Computed values

interstitial O at the asymmetric 52.2° grain boundary (3 -4 0)/(2 -11 10) (Σ75) in bcc Mo, site ranked 27 of 142 from the most stable by a learned potential, 0.67 solute atoms per nm² by DFT (r2SCAN) (remark: not checked against measurements; the solute changed the boundary's structure) => energy of segregation from the most favorable bulk Mo site (negative for exothermic segregation) -2.54 eV